Calculated properties

gaseous FeCpCl(CO)2⁻, doublet, anion of: dicarbonylchloro(cyclopentadienyl)iron; ωB97X-D3(BJ); ∠(Cl–Fe–Cp_cent) 115 degrees